Computed values

H interstitial near the SiO2/4H-SiC(1-100) interface, 2.0 Å into the 4H-SiC from interface 1, bonded to 1 C + 1 Si at charge +1, bonded to 1 C at charge -1 | r2SCAN (remark: one site in one model; the same calculation in HSE06 missed its lab check) | defect level (+1/-1) above EV of 4H-SiC 1.30 eV
gaseous MoO(acac), name: (acetylacetonato)oxomolybdenum | ωB97M-V//ωB97X-D3(BJ) (remark: a ground state's spin is unsure) | ΔE_relax (cation, neutral geometry → cation geometry) -0.08 eV
α-Al2O3 (space group R-3c), interstitial Al, charge 0, spin 1/2, about C3 symmetry | r2SCAN on HSE06 geometries (remark: the state is in doubt) | net unpaired spin on all aluminum atoms combined 0.66 electrons | net unpaired spin on all oxygen atoms combined 0.35 electrons
amorphous oxide of In and Ga in the atomic ratio 3:1, In atom (bonded to 6 O; to 5 O without the defect; 3.56 Å from the defect) at an O vacancy (charge +2; the missing O was bonded to 1 In and 2 Ga; nearest metals Ga at 2.0 Å, Ga at 2.1 Å, In at 2.2 Å, Ga at 3.2 Å and In at 3.2 Å) | LAK on r2SCAN geometries (remark: such values missed their lab check, which had only other elements; a learned potential made the glass) | indium-115 quadrupolar coupling C_Q 305 MHz